DFT results

Calculations on NH3OF4 (space group R3, no. 146) with r2SCAN+rVV10 yield a mean atomic volume of 14.4 Å³/atom.
Calculations on Cs2ThCl6 (space group Fm-3m, no. 225) with DFT-PBEsol yield a volumetric mass density of 3.86 g cm⁻³.
Calculations on KAlSi (space group P6_3/mmc, no. 194) with r2SCAN+rVV10 yield a calculated energy band gap of 0.56 eV.
With phonons at Γ and the response to a field (r2SCAN+rVV10), we obtain for tetragonal TlS (space group I4/mcm) an effective polar phonon energy of 17 meV.